Calculations on Ta5Se2 [I4/mmm, No. 139] with derived from Eliashberg theory (on r2SCAN's linear response, with PBEsol's spin-orbit correction) yield a thermodynamic critical field Hc at 0 K of 55 mT. With derived from Eliashberg theory (on r2SCAN's linear response, with PBEsol's spin-orbit correction), we obtain for TiTa3B8 [P6/mmm] a thermodynamic critical field Hc at 0 K of 32 mT. With derived from Eliashberg theory (on r2SCAN's linear response, with PBEsol's spin-orbit correction), we obtain for Sc2BiO [P4/nmm, No. 129] a thermodynamic critical field Hc at 0 K of 3 mT. Calculations on TiTaB4 [P6/mmm, No. 191] with derived from Eliashberg theory (on r2SCAN's linear response, with PBEsol's spin-orbit correction) yield a thermodynamic critical field Hc at 0 K of 0 mT.